First-principles data

[DFT (PBEsol)] intermetallic LiZn [Pm-3m], (1 1 0) surface, 4.3 Å thick film: mean nearest-neighbour (NN) spacing = 2.615 Å, film thickness (nucleus to nucleus) = 3.228 Å, separation of the closest pair of atoms = 2.507 Å
[r²SCAN+D3(BJ)] TiSn3S7Se [Cm], isolated sheet, 2 ML: mean nearest-neighbour (NN) spacing = 2.500 Å, vertical distance between the top and bottom atoms = 8.996 Å, average interlayer distance d = 5.963 Å
[DFT (PBE)] cobalt nickel silicide (Co2NiSi6) [P-3m1], (10-10) surface, 9.8 Å thick film: mean nearest-neighbour (NN) spacing = 2.298 Å, film thickness (nucleus to nucleus) = 8.682 Å, separation of the closest pair of atoms = 2.278 Å
[DFT (PBEsol)] rutile VO2, (0 0 1) surface, 5.6 Å thick film: mean nearest-neighbour (NN) spacing = 1.773 Å, film thickness (nucleus to nucleus) = 4.412 Å, separation of the closest pair of atoms = 1.739 Å
[DFT (PBE)] C54 TiSi2 [Fddd], (1 0 0) surface, 4.8 Å thick film: mean nearest-neighbour (NN) spacing = 2.455 Å, film thickness (nucleus to nucleus) = 3.466 Å, separation of the closest pair of atoms = 2.430 Å
[r2SCAN meta-GGA] scandium aluminum oxide (ScAlO3) [R-3], (11-20) surface, 10.0 Å thick film: mean nearest-neighbour (NN) spacing = 1.897 Å, film thickness (nucleus to nucleus) = 9.224 Å, separation of the closest pair of atoms = 1.817 Å
[PBE+D3(BJ)] BiSbTe3 [P2/m], sheet, 1 layer: mean nearest-neighbour (NN) spacing = 3.032 Å, vertical distance between the top and bottom atoms = 7.529 Å, cell parameter a = 4.282 Å, length of lattice vector b = 7.437 Å
[DFT (PBEsol)] B11 TiCu, (0 0 1) surface, 17.5 Å thick film: mean nearest-neighbour (NN) spacing = 2.563 Å, film thickness (nucleus to nucleus) = 15.71 Å, separation of the closest pair of atoms = 2.527 Å
[DFT (PBE)] intermetallic MnBi [P63/mmc], (10-10) surface, 14.9 Å thick film: mean nearest-neighbour (NN) spacing = 2.825 Å, film thickness (nucleus to nucleus) = 13.64 Å, separation of the closest pair of atoms = 2.748 Å
[DFT (PBE)] HfZr2CN2 [Immm], (001) surface, 9.8 Å film: mean nearest-neighbour (NN) spacing = 2.225 Å, film thickness (nucleus to nucleus) = 7.987 Å, separation of the closest pair of atoms = 2.156 Å
[DFT (PBE)] half-Heusler NiMnSb [F-43m], (1 1 0) surface, 6.3 Å thick film: mean nearest-neighbour (NN) spacing = 2.504 Å, film thickness (nucleus to nucleus) = 4.404 Å, separation of the closest pair of atoms = 2.420 Å
[DFT-LDA] RuCuAl2 [P4/mmm], (110) surface, 8.5 Å film: mean nearest-neighbour (NN) spacing = 2.516 Å, film thickness (nucleus to nucleus) = 6.456 Å, separation of the closest pair of atoms = 2.468 Å
[DFT (PBE)] Ta3CN2 [Amm2], (0 1 0) surface, 9.2 Å thick film: mean nearest-neighbour (NN) spacing = 2.057 Å, film thickness (nucleus to nucleus) = 8.263 Å, separation of the closest pair of atoms = 1.985 Å
[DFT (PBEsol)] hexagonal close-packed Pb, (0001) surface, 11.7 Å thick film: mean nearest-neighbour (NN) spacing = 3.399 Å, film thickness (nucleus to nucleus) = 8.540 Å, separation of the closest pair of atoms = 3.399 Å
[DFT-LDA] intermetallic La3Sc [P63/mmc], (0001) surface, 14.2 Å thick film: mean nearest-neighbour (NN) spacing = 3.365 Å, film thickness (nucleus to nucleus) = 11.28 Å, separation of the closest pair of atoms = 3.347 Å
[DFT (PBE)] Sr2N [R-3m], (11-20) surface, 3.9 Å film: mean nearest-neighbour (NN) spacing = 2.364 Å, film thickness (nucleus to nucleus) = 2.103 Å, separation of the closest pair of atoms = 2.364 Å